Simulation summary

Crystal & Symmetry & Case & Method & Bismuth–indium distance for the 4 closest indium neighbors [angstrom] & Stretching force constant between bismuth and each of its 4 nearest indium atoms [eV/Å²] \\
\hline
zinc-blende InP & F-43m & Bi on P's site, neutral & r²SCAN & 2.81 & 6.1 \\